Calculated properties

Task: estimate the rev-vdW-DF2 result for RuO(dmpd) adsorbed on Ru(0001) (dmpd: 2,4-dimethylpentadienyl).
Answer: minimum Ru-Ru bond length between adsorbate and surface 2.35 Å, minimum adsorbate–surface C–Ru distance 2.13 Å, minimum adsorbate–surface O–Ru distance 1.99 Å, d_max(C-C) within the adsorbate 1.51 Å, length of the Ru–C bond in the adsorbed state 2.07 Å and length of the Ru–O bond in the adsorbed state 1.84 Å